compound & symmetry & case & functional & average volume per atom [A^3/atom] \\
\hline
ZnHfO3 & R-3 & at 6 GPa & r2SCAN & 11.1 \\